First-principles data

non-crystalline In-Ga oxide of metal composition In:Ga = 3:1, In atom (bonded to 5 O at 2.09 to 2.28 Å), pristine structure from quench run 7
functional: HSE06 on r²SCAN geometries
remark: such values missed their lab check, which had only other elements; a learned potential made the glass
quadrupole coupling C_Q of ¹¹⁵In: -218 MHz

non-crystalline In-Zn oxide of metal composition In:Zn = 5:1, In atom (neighbours O at 2.07, 2.10, 2.34 and 2.52 Å; H at 1.80 Å; nearest metal In at 3.25 Å; 1.8 Å from the defect) at an O vacancy holding two H (charge 0; as two H on metals; the missing O was bonded to 2 In and 1 Zn; nearest metals Zn at 2.0 Å, In at 2.2 Å, In at 2.5 Å, Zn at 2.7 Å and In at 3.5 Å)
functional: r2SCAN
remark: such values missed their lab check, which had only other elements; a learned potential made the glass; includes a lasting rearrangement of the glass
quadrupole coupling C_Q of ¹¹⁵In: 366 MHz
field-gradient asymmetry η: 0.42

amorphous In-Ga oxide (In:Ga = 2:1), In atom (bonded to 5 O; to 6 O without the defect; 2.77 Å from the defect) at interstitial H (charge +1; as a hydroxyl; nearest metals In at 2.3 Å, In at 2.5 Å, In at 2.8 Å, In at 2.8 Å and In at 2.8 Å)
functional: HSE06 on r²SCAN geometries
remark: such values missed their lab check, which had only other elements; a learned potential made the glass
quadrupole coupling C_Q of ¹¹⁵In: -301 MHz

amorphous In-Ga-Zn-O (In:Ga:Zn = 2:1:1), In atom (bonded to 7 O; 2.88 Å from the defect) at interstitial H (charge +1; as a hydroxyl; nearest metals Zn at 2.5 Å, In at 2.5 Å, Ga at 2.7 Å, In at 2.7 Å and In at 2.9 Å)
functional: r2SCAN
remark: such values missed their lab check, which had only other elements; a learned potential made the glass; includes a lasting rearrangement of the glass
quadrupole coupling C_Q of ¹¹⁵In: -167 MHz
field-gradient asymmetry η: 0.22

amorphous In-Ga-Zn-O (In:Ga:Zn = 10:1:1), In atom (bonded to 5 O at 2.08 to 2.24 Å), pristine structure from quench run 5
functional: r2SCAN
remark: such values missed their lab check, which had only other elements; a learned potential made the glass
quadrupole coupling C_Q of ¹¹⁵In: 202 MHz
field-gradient asymmetry η: 0.46

amorphous In-Ga-Zn oxide (In:Ga:Zn = 1:1:2), In atom (bonded to 6 O; 2.63 Å from the defect) at interstitial H (charge -1; as a hydroxyl; nearest metals Zn at 2.4 Å, In at 2.6 Å, In at 2.7 Å, Ga at 2.9 Å and Zn at 2.9 Å)
functional: HSE06 on r²SCAN geometries
remark: such values missed their lab check, which had only other elements; a learned potential made the glass; it may ionize in a larger cell; metals trap two of the electrons, and in HSE06 such forms are almost never as stable as charge +1; includes a lasting rearrangement of the glass; the sign means little, as η is near 1
quadrupole coupling C_Q of ¹¹⁵In: -266 MHz

non-crystalline In-Ga oxide of metal composition In:Ga = 1:1, In atom (bonded to 6 O at 2.09 to 2.33 Å), pristine structure from quench run 5
functional: HSE06 on r²SCAN geometries
remark: such values missed their lab check, which had only other elements; a learned potential made the glass
quadrupole coupling C_Q of ¹¹⁵In: 185 MHz

non-crystalline In-Zn oxide of metal composition In:Zn = 2:1, In atom (bonded to 6 O; 3.05 Å from the defect) at an O vacancy holding two H (charge +2; as one H on metal and a hydroxyl; the missing O was bonded to 4 In; nearest metals In at 1.9 Å, In at 2.0 Å, In at 2.4 Å, In at 2.6 Å and In at 3.3 Å)
functional: LAK on r²SCAN geometries
remark: such values missed their lab check, which had only other elements; a learned potential made the glass; includes a lasting rearrangement of the glass
quadrupole coupling C_Q of ¹¹⁵In: -99 MHz